monoclinic thallium barium fluoride TlBa<sub>2</sub>F<sub>7</sub> (P2<sub>1</sub>/c, no. 14), Ag<sub>i</sub> defect; r2SCAN; binding energy of one added Ag atom -1.36 eV; volume that one added Ag atom takes up 15.5 Å³; change of the cell's net moment with one Ag atom added 1 μB